Calculated properties

DFT (r2SCAN) run on ZnGeTeO6 (P312) finished: E_f = -1.43 eV per atom
r2SCAN+rVV10 run on Sb₄Te₃Se₃ (Cm) finished: E_f = -0.21 eV per atom
DFT (r2SCAN) run on Sr₂FeMoO₆ (Fm-3m) finished: E_f = -2.59 eV per atom
DFT (r2SCAN) run on Cu2HgGeTeS3 (Cm) finished: E_f = -0.29 eV per atom